Calculated properties

We ran DFT (LDA) on ZnGeN₂ (P6̄m2, hexagonal) and found that its DOS near EF (about ±0.2 eV) is 0.394 states/eV per atom and its mean carrier speed at the Fermi energy is 3.183 10⁵ m/s. We ran DFT-r2SCAN on InNa₃O₂ (Pmmm, orthorhombic) and found that its DOS near EF (about ±0.2 eV) is 0.207 states/eV per atom.